- Ta₄BC (space group No. 124): MS2 (remark: doubtful: it includes the strain energy of another functional's geometry) formation energy per atom -0.33 eV per atom
- Ga2AlInO6 (space group R3): DFT-r2SCAN (remark: doubtful: it includes the strain energy of another functional's geometry) formation energy per atom -2.26 eV per atom
- Rb2MnSn2O6 (space group C2221): PBE+U formation energy per atom -1.93 eV per atom
- HfZr₂TaN₄ (space group No. 99): MACE-MPA-0 (machine-learned potential) formation energy per atom -1.56 eV per atom
- ordered GaTe₀.₂₅Se₀.₂₅S₀.₅ (space group No. 156): PET-MAD-S 1.6+D3(BJ) (machine-learned potential) formation energy per atom -0.65 eV per atom
- Mg₂TlGa (space group No. 216): DFT-r2SCAN formation energy per atom 0.11 eV per atom
- LaLuO3 (space group R-3c): PW91 formation energy per atom -3.52 eV per atom
- Janus SnSSe: PET-MAD-S 1.6+D3(BJ) (machine-learned potential) formation energy per atom -0.51 eV per atom
- Sc₂InGaAl₂N₆ (space group No. 1): PW91 (remark: doubtful: it includes the strain energy of another functional's geometry) formation energy per atom -0.91 eV per atom
- Ge₂ScGaTe₅ (space group No. 156): DFT (LDA) formation energy per atom -0.42 eV per atom
- Al₃V₃N₈ (space group No. 6): SevenNet-l3i5 (machine-learned potential) formation energy per atom -0.89 eV per atom
- LiIn (space group No. 166): DFT-PBEsol formation energy per atom -0.20 eV per atom
- MnP-type iridium monosilicide (space group No. 62): DFT-PBEsol formation energy per atom -0.73 eV per atom [expt.: formation enthalpy -134 kJ/mol (298 K)]
- NbReS2Se2 (space group R3m): optB88-vdW formation energy per atom -0.71 eV per atom
- Bi2O3 (space group P-421c): MACE-MPA-0 (machine-learned potential) formation energy per atom -1.36 eV per atom [expt.: Bi2O3 (α (bismite), P21/c): formation enthalpy -573.9 kJ/mol (298 K)]
- Ge₃SSeTe (space group No. 156): DFT-PBEsol formation energy per atom -0.18 eV per atom